DFT results

compound; symmetry; case; theory; remark; energy relative to the R3m order [meV/atom]
Zn₂SSe; #46; -; PET-MAD-S 1.6 (machine-learned potential); -; -1.458
Ga₂PSb; #46; -; DFT-PBEsol; -; -5.983
YScIn₂N₄; #166; R3̄m-ordered, unlike-pair fraction 0%; PET-MAD-S 1.6 (machine-learned potential); -; 2.842
InGaSb₂; #216; -; HSEsol; doubtful: it includes the strain energy of another functional's geometry; 0.557